Within TASK, half-Heusler VCoSn [F-43m, #216] is found to have a hole eff. mass (directional harmonic avg.) of 1.408 m_e.
Within DFT-LDA, CoPt3Al4 [R3, #146] (at 3 GPa) is found to have a N(E) within ~0.2 eV of E_F of 0.597 states/eV per atom.